DFT results

Mo in place of one Ni atom 1.4 Å below the Al-terminated NiAl(100) surface by rev-vdW-DF2 -> height of Mo relative to the top atomic plane of the clean surface -1.15 Å, off-site displacement of Mo 0.21 Å, closest molybdenum–aluminum contact distance 2.50 Å, closest molybdenum–nickel contact distance 2.93 Å, AIM atomic charge q_Mo -2.17 e, maximal displacement magnitude among host atoms 0.17 Å